First-principles data

Compound & Space group & Case & Theory & Remark & Result \\
\hline
α-Al2O3 & R-3c, no. 167 & pair made of a fluorine-for-oxygen substitution and a vacancy on the oxygen sublattice, total magnetization (μB): 0 for q = +3, 1 for q = +2, metastable minimum for q = +3 & DD-r2SCAN & the pair isn't bound at some charges & mass-weighted displacement ΔQ between the charge states (+3/+2) 1.88 amu^½ Å; largest displacement of an atom between the charge states (+3/+2) 0.20 Å \\
wurtzite GaN & P63mc, no. 186 & pair made of a phosphorus-for-nitrogen substitution and an interstitial fluorine atom, total magnetization (μB): 0 for q = +3, 1 for q = +2, metastable minimum for q = +3 & HSE06 & it has rearranged away from the named sites; one charge is never the lowest (negative U) & mass-weighted displacement ΔQ between the charge states (+3/+2) 2.84 amu^½ Å; largest displacement of an atom between the charge states (+3/+2) 0.20 Å \\
4H-SiC & P63mc & Sc on Si's site next to a vacancy of Si, on the quasi-cubic site of Si and the quasi-cubic site of Si, net spin 1 μB at charge 0 and 2 μB at charge -1 & HSE06 & the same atoms are lower as another defect; the spin is unsure; may be a broken-symmetry spin state & mass-weighted displacement ΔQ between the charge states (0/-1) 0.93 amu^½ Å; largest displacement of an atom between the charge states (0/-1) 0.15 Å \\